Calculated properties

According to DFT-PBEsol, monoclinic In2TaNbO8 [No. 3] has an average nearest-neighbor distance around Nb (CN = 6) of 2.001 angstrom and an average nearest-neighbor distance around Ta (CN = 6) of 2.001 angstrom.